Calculations on N at the Σ3 (112)[1-10] symmetric tilt grain boundary of bcc Ta (one solute atom per 0.80 nm²) with r2SCAN meta-GGA (remark: not checked against measurements; the host has moments that may be an artifact) yield an energy change on moving the solute from an interstitial site in bulk Ta to its most stable site on either fracture surface of -0.32 eV.